{"formula": "WZnN2", "sg": "P63/mmc, hexagonal", "xc": "DFT (r2SCAN)", "formation energy from the elements [eV atom⁻¹]": -0.41}
{"formula": "MgCd2FeSn2O8", "sg": "P2221", "xc": "r2SCAN+U", "largest local moment [Bohr magnetons]": 3.48, "magnetization [T]": 0.00, "E(lowest non-FM order) − E(FM) [meV per magnetic atom]": -2}